r²SCAN run on Cu2SrZn9 (space group No. 141) finished: plasma energy = 4.12 eV, rms band velocity at the Fermi level = 5.68 ×10⁵ m/s, ρ·λ = 18.7 ×10⁻¹⁶ Ω m², smallest principal plasma frequency = 3.21 eV, maximum Drude plasma frequency = 4.50 eV, figure of merit ρλ along the optimal transport axis = 16.2 ×10⁻¹⁶ Ω m²
r²SCAN run on Ga2Mn2Zn (space group No. 12) finished: plasma energy = 4.26 eV, rms band velocity at the Fermi level = 5.07 ×10⁵ m/s, ρ·λ = 14.8 ×10⁻¹⁶ Ω m², smallest principal plasma frequency = 2.56 eV, maximum Drude plasma frequency = 5.17 eV, figure of merit ρλ along the optimal transport axis = 10.3 ×10⁻¹⁶ Ω m²